[r²SCAN molecular dynamics] SiC (P63mc), recoiling C atom, 4H polytype, on one of the polytype's inequivalent sites, bonded to 4 Si, 192-atom cell at 0 K, kicked along [0.45 0.55 -1 0.12], 26° from pointing at a bonded neighbour, on a line that passes 0.8 Å from the C atom 3.0 Å ahead, one trajectory after a recoil of 51.4 eV: kinetic energy of the primary knock-on atom at 2.35 fs = 42.67 eV, kinetic energy of the primary knock-on atom at 3.16 fs = 34.62 eV, kinetic energy of the primary knock-on atom at 4.93 fs = 24.55 eV, kinetic energy of the primary knock-on atom at 7.04 fs = 28.97 eV, kinetic energy of the primary knock-on atom at 10.71 fs = 22.22 eV, kinetic energy of the primary knock-on atom at 15.98 fs = 7.99 eV
[HSE06] h-BN (P63/mmc), v(N)-C(B) associate, at the measured lattice, charge +1, spin 1/2, about C2v symmetry, nucleus: B with 3 N at 1.44 to 1.45 Å, 5.16 Å from the atom with the most spin, mean of 2 alike: boron-11 quadrupole coupling constant (QCC) = 3.73 MHz, quadrupole asymmetry parameter = 0.09, Voronoi spin population of the atom = 0.006 electrons, spin-up minus spin-down s occupation in the atom's PAW sphere = 0.002 electrons, integrated p spin density inside the atomic PAW sphere = 0.005 electrons
[ωB97M-V//ωB97X-D3(BJ)] gas-phase dissociation WF5(SMe)⁺ → WF5 + SMe⁺ (rearranged) (remark: not checked against measurements; far from the other functionals): energy change on dissociation at 0 K = 0.62 eV
[PBEsol on HSE06 geometries] α-quartz SiO2, Cu(i)-Ga(Si) associate, charge -1, spin 1/2, about C1 symmetry, nucleus: Cu with 2 O at 1.96 to 2.29 Å and 1 Si at 2.34 Å, part of the defect and with the most spin (remark: not checked against measurements; this charge is never the stable one): ⁶³Cu quadrupole coupling constant CQ = 29.3 MHz
[r²SCAN with HSE06 band edges] orthorhombic Si2CN4 (Aea2), Cu(Si) (remark: such peaks were too low in GaN; this method missed its lab check on levels): peak photon energy emitted if electron capture by the -1 charge state is radiative = 2.53 eV
[RPBE] AsGaIn≡As• near Al2O3 on As-terminated In0.5Ga0.5As(001), 1.4 Å into the In0.5Ga0.5As from interface 2, the lower As-terminated (001) face of In0.5Ga0.5As against Al2O3, total charge 0, reaction: As-F + H2O → As-OH + HF (remark: one path at one site in one model; the end was held apart, and is no minimum; the path dips below its end; the end differs between HSE06 and r2SCAN; not checked against measurements): reaction energy = 1.19 eV
[rev-vdW-DF2] pristine (1-102) face of the α polymorph of Al2O3, ordered monolayer of the thiol C6H6S (R-SH → RS* + H*, R = phenyl, H* on a surface anion), 4.11 molecules/nm², 2 per cell (remark: this kind of calculation missed its lab check; such tilts were far too large): tail tilt ⟨θ⟩ from the surface normal = 41 °
[r²SCAN ΔSCF on r²SCAN+rVV10 geometries] H–Si(100)(2×1) with one Si–H bond per dimer atom, C atom (in C5H5Ni; bonded to H, 2 C and Ni; one of 5 alike) of the adsorbed product of the step Si-H* + NiCp2 → Si-Ni(C5H5)* + CpH, 0.85 nm⁻² coverage (remark: its lab check passed, but had no case like this; the product may have lower forms; less sure, as electrons probably drifted into a level that the hole pulls down): BE(C 1s) relative to E_vac of the surface prior to adsorption (single-line experimental calibration) = 289.19 eV
[r²SCAN+rVV10] β-Si3N4(0001) surface with 6.0 NH2/nm² and 6.0 NH/nm², reaction N-SiH2(NEt2)* + NH2 → N-SiH2(NH2)* + NEt2 (ligand's substitution by a radical; following N-H* + SiH2(NEt2)2 → N-SiH2(NEt2)* + HNEt2; the grafted Si is bonded to one NH of the surface), 1.50 nm² surface cell: zero point energy correction to the activation barrier from the path's start = 0.04 eV, ZPE correction to the transition state energy, referenced to the separated reactants = 0.12 eV, zero-point energy correction to the reaction energy from the separated reactants to the separated products = 0.06 eV
[r²SCAN ΔSCF] indium gallium oxide (amorphous, 1 In per 2 Ga), O atom (neighbours Ga at 1.78 Å (which has 3 O), Ga at 1.88 Å (5 O), Ga at 2.01 Å (5 O); 2.45 Å from the defect) at an O vacancy holding one H (charge +1; as H on metal; the missing O was bonded to 2 Ga; nearest metals Ga at 1.8 Å, Ga at 2.0 Å, Ga at 2.7 Å, In at 3.3 Å and In at 3.6 Å) (remark: not checked against measurements; a learned potential made the glass; without the cell's charged background, about 0.2 eV higher per unit of positive charge): O 1s chemical shift in binding energy, referenced to the average of all O sites in the defect-free film = 0.21 eV
[r²SCAN+rVV10 on rev-vdW-DF2 geometries] bare Cu(100), ordered monolayer of the phosphonic acid C6H6F9O3P (R-PO(OH)2 → RPO3H* + ½ H2, R = 1H,1H,2H,2H-perfluorohexyl) (remark: not checked against measurements; a small difference, which magnifies errors): reaction energy per additional molecule as coverage goes from 2.25 to 2.63 nm⁻² (negative if favourable) = -2.7 eV, reaction energy per additional molecule as coverage goes from 2.63 to 3.16 nm⁻² (negative if favourable) = -2.2 eV
[HSE06] monoclinic HfO2 (P21/c), Ti on Hf's site next to interstitial Li, in its lowest form at each charge (remark: the supercell may bias an open shell's anisotropy; not checked against measurements): thermodynamic transition level ε(0/-1) relative to the valence band maximum at a hydrostatic volumetric strain of -1.5% = 4.962 eV, thermodynamic transition level ε(0/-1) relative to the valence band maximum at a hydrostatic volumetric strain of +1.5% = 4.817 eV, Fermi level above EV at which the stable charge state changes between 0 and -1, with -2% biaxial strain in the (001) plane = 5.088 eV, Fermi level above EV at which the stable charge state changes between 0 and -1, with +2% biaxial strain in the (001) plane = 4.730 eV, CTL (0/-1) referenced to the valence band edge at -1% strain, uniaxial loading along [100] = 4.949 eV, CTL (0/-1) referenced to the valence band edge at +1% strain, uniaxial loading along [100] = 4.816 eV
[PBEsol on HSE06 geometries] monoclinic ZrO2, La(Zr)-La(Zr) associate, charge -1, spin 1/2, about C1 symmetry, nucleus: O with 3 Zr at 2.05 to 2.18 Å, 2.84 Å from the atom with the most spin (remark: this charge is never the stable one): ¹⁷O isotropic hyperfine coupling constant = -5.07 MHz, ¹⁷O dipolar hyperfine coupling T (A∥ = a_iso + 2T) = -7.15 MHz, ¹⁷O nuclear quadrupole coupling e²Qq/h = 1.01 MHz, Voronoi spin population of the atom = 0.046 electrons
[optB88-vdW//rev-vdW-DF2] reaction Mo(N(CH3)2)4* → Mo(CH3NCH2)(N(CH3)2)3* + H* on Si-terminated Mo5Si3(110) (remark: the same calculation in rev-vdW-DF2 missed its lab check): barrier height from the adsorbed reactant to the transition state = 1.05 eV, transition-state energy referenced to the vapor-phase reactant = -1.54 eV
[HSE06] an O vacancy in amorphous In-Hf oxide (In:Hf = 5:1), mean over sites (remark: a learned potential made the glass; not checked against measurements): lowest single-hop migration barrier of the vacancy in charge state +2 = 0.52 eV
[PBEsol] Ge-I, Si(Ge)-B(Ge) associate, at the experimental lattice parameters, charge state -1, C_3v symmetry: B-Si bond distance at the defect in the 64-site cell with one k-point = 2.078 Å
[HSE06 ΔSCF] nitrided SiO2 on the (11-20) face of 4H-SiC, C atom (bonded to 4 Si at 1.86 to 1.93 Å; 3.7 Å from the defect's centre; 3.8 Å into the 4H-SiC from the interface) at interstitial H (charge -1; 6.8 Å into the 4H-SiC from the interface) in a stack (remark: atoms' shifts narrowly missed their lab check; one small model of the interface): C 1s binding energy minus its average over interior sites of the 4H-SiC without the defect = -0.60 eV
[harmonic transition-state theory on rev-vdW-DF2] ligand dissociation step Rh(acac)(CO)2(ad) → acac(ad) + Rh(CO)2(ad) on the (111) facet of Rh, acac: acetylacetonate (remark: this method missed its lab check on barriers; a ligand is bound by another atom than usual; the barrier may be too low, as DFT didn't follow the whole path; DFT didn't follow the whole path): lg(k_rev/s⁻¹) at 300 °C, site-normalised, unit coverages = 7.4
[PBEsol on r²SCAN geometries] AlF3, recoiling F atom, α-AlF3 structure, bonded to 2 Al, 176-atom cell at 0 K, kicked about 3° off [10-10], 49° from pointing at a bonded neighbour, on a line that passes 0.3 Å from the F atom 5.0 Å ahead, one trajectory after a recoil of 29.7 eV (remark: not checked against measurements): stored defect energy after relaxation = 5.20 eV
[r²SCAN with a full core hole] indium zinc oxide (amorphous, 2 In per 1 Zn), O atom (neighbours Zn at 1.99 Å (which has 4 O), In at 2.09 Å (5 O), In at 2.14 Å (5 O), In at 2.21 Å (6 O)), defect-free, melt-quenched sample 6, broadened by 1 eV, energy scale aligned to the experimental peak of ZnO (remark: such values missed their lab check; a learned potential made the glass): O K-edge absorption threshold (taken at a cross-section of 0.25 Mb) = 531.80 eV, E_centroid (O K-edge XAS, 528–548 eV) = 538.44 eV, photon energy of the 1st of 3 absorption maxima at the oxygen K edge = 534.4 eV, O K-edge absorption peak energy (2nd of 3 peaks) = 536.2 eV, energy of the 3rd of 3 absorption maxima at the oxygen K edge = 539.2 eV
[r2SCAN] interfacial V in the Cu(111)/N-TaN(0001) coincidence interface (N-terminated TaN, WC structure type), area per solute 0.66 nm², supercell with 4:3 surface cells, rotation angle 30°, in-plane strains in TaN of -0.6% and -0.6% (remark: this method missed its lab check; an idealized interface, with no sites tried inside the TaN; the two sides sheared, so it depends on the coverage; the fracture surfaces are metastable): effect of solute on work of separation, per solute atom, Rice-Wang (positive = cohesion-enhancing, negative = embrittling), TaN-side fracture surface carrying the solute = -1.01 eV, change in work of separation per unit area, solute on the TaN fracture surface = -0.24 J m⁻²
[ωB97M-V/SMD//B3LYP-D4] sixth intermediate in the aqueous cleavage of the Si-N bond of Si(NHSiH3)2F-NHSiH3 (a cluster model of silicon nitride) by water (helped by H2SO4), 3 further explicit waters, etchant at 1 mol/L, its parts already together, associative path; at this point: adduct: Wiberg bond index of the Si–N bond to the leaving group = 0.75, Wiberg index of the Si–O bond just formed = 0.76
[HSE06] interstitial H near the interface of Al2O3 on In-terminated InAs(001), 4.5 Å into the amorphous Al2O3 from interface 2, the lower cation-terminated (001) face of InAs against Al2O3, bonded to 1 O at charge +1, bonded to 2 Al at charge -1 (remark: one site in one model; one charge is only metastable; includes a wider rearrangement of the stack; not converged with the cell's size; its depth differs with its charge; this method missed its lab check; includes rebonding): ΔQ (+1/-1) = 18.5 amu^½ Å
[LAK on r²SCAN geometries] amorphous Ga2O3, O atom (bonded to 3 Ga; 2.66 Å from the defect) at an O vacancy (charge 0; the missing O was bonded to 3 Ga; nearest metals Ga at 1.7 Å, Ga at 1.7 Å, Ga at 2.1 Å, Ga at 3.1 Å and Ga at 3.2 Å) (remark: such values missed their lab check; a learned potential made the glass; the sign means little, as η is near 1): electric quadrupole coupling constant C_Q of the O-17 nucleus = 4.50 MHz
[RPBE on r²SCAN geometries] Zr on Ru's site in amorphous Ru80P20, mean over sites (remark: not checked against measurements; a learned potential made the glass; other atoms move most in some hops; some hops end in hardly any well; only 2 sites gave a value; sites were chosen for an easy hop of the host's atom): Em (hop into adjacent Ru vacancy) = 0.46 eV
[rev-vdW-DF2] the reaction Ru(PF3)5* → Ru(PF3)4* + PF3* on Ru(0001) precovered with 1.9 PF3 per nm², 1.59 nm² cell (remark: this method missed its lab check on clean surfaces' barriers; the saddle is mainly another motion than the bond's breaking; further bonds break past the saddle): barrier height from the adsorbed reactant to the transition state = 0.37 eV
[optB86b-vdW on r²SCAN geometries] cubic RhAl (Pm-3m), vacancy-mediated migration of Co, on the Rh sublattice, in a pair with one Rh vacancy (remark: the same calculation in r2SCAN missed its lab check; an upper bound): extrinsic diffusion activation energy (fixed vacancy concentration) = 3.31 eV
[HSE06 on r²SCAN geometries] gallium zinc oxide (amorphous, 2 Ga per 1 Zn), O atom (bonded to 2 Ga and 1 Zn; 2.92 Å from the defect) at an O vacancy holding one H (charge +1; as H on metal; the missing O was bonded to 3 Ga; nearest metals Ga at 1.6 Å, Ga at 2.2 Å, Ga at 2.7 Å, Zn at 3.2 Å and Ga at 3.5 Å) (remark: such values missed their lab check; a learned potential made the glass): electric quadrupole coupling constant C_Q of the O-17 nucleus = 5.11 MHz
[r²SCAN+rVV10] (001)-oriented polar orthorhombic ZrO2 (space group Pca2_1) between short-circuited titanium-terminated TiN(111) electrodes, 8 cation planes thick, rock-salt TiN strained to fit the film, abrupt single-domain model, polarization counted from cubic fluorite, with 1 O removed for each outermost cation at its top interface, polarized away from the top interface, at the interface that the polarization points toward (remark: not checked against measurements; the film reconstructed here): O(film)–Ti(electrode) contacts per unit interface area = 22.5 per nm², minimum distance between O in the film and Ti in the electrode = 2.01 Å, mean contact distance d(O_film–Ti_electrode) = 2.16 Å, Zr(film)–Ti(electrode) contacts per unit interface area = 23.8 per nm², minimum distance between Zr in the film and Ti in the electrode = 2.75 Å, mean contact distance d(Zr_film–Ti_electrode) = 3.24 Å
[HSE06] HfZrO4 (Pc), N(i), total magnetization (μB): 0 for q = +5, 1 for q = +4, metastable minimum for q = +4 (remark: one charge is never the lowest (negative U); an unsure charge correction; the carrier changes its orbital on the way; one vibration describes it poorly; a lower structure may be missing; the host also self-traps holes; such barriers missed their lab check, and real ones can be far lower): hole capture barrier Eb (classical, CCD, initial charge state q = +4) = 0.25 eV
[r2SCAN] amorphous Ga-Zn oxide (Ga:Zn = 1:1), O atom (neighbours Ga at 1.90 Å (which has 4 O), Zn at 1.95 Å (5 O), Zn at 1.96 Å (4 O); 2.51 Å from the defect) at interstitial H (charge -1; as H on metal; nearest metals Zn at 1.6 Å, Ga at 1.8 Å, Zn at 2.4 Å, Ga at 3.0 Å and Zn at 3.1 Å) (remark: such values missed their lab check; a learned potential made the glass; usually not the lowest form at this charge): electric quadrupole coupling constant C_Q of the O-17 nucleus = 4.30 MHz, η (EFG) = 0.21
[transition-state theory on HSE06//r²SCAN+rVV10 with r²SCAN+rVV10's prefactor] single Ag adatom on monolayer WSe2 under 1.5% of biaxial tension (remark: the same calculation in r2SCAN+rVV10 missed its lab check on barriers; only a scale, as the barrier is under 3 kT): surface-diffusion hop rate per path, lowest-barrier direction, 25 °C = 1.6e+11 s⁻¹, surface-diffusion hop rate per path, lowest-barrier direction, 100 °C = 2.2e+11 s⁻¹, surface-diffusion hop rate per path, lowest-barrier direction, 250 °C = 3.3e+11 s⁻¹, surface-diffusion hop rate per path, lowest-barrier direction, 400 °C = 4.1e+11 s⁻¹